First-principles data

| formula | symmetry | functional | heat of formation [eV per atom] |
|---|---|---|---|
| SrIrSi2As | I4mm | DFT (r2SCAN) | -0.72 |
| La2HgMnO6 | P21/c | DFT (PBE) | -2.28 |
| NiPd2Au | P4/mmm | DFT (r2SCAN) | 0.01 |
| BaMgIr2Si | P4/nmm | DFT (PBE) | -0.56 |